DFT results

Formula & Symmetry & Method & Formation energy [eV/atom] \\
\hline
TaNbN2 & P-3m1 & DFT-PBE & -1.1 \\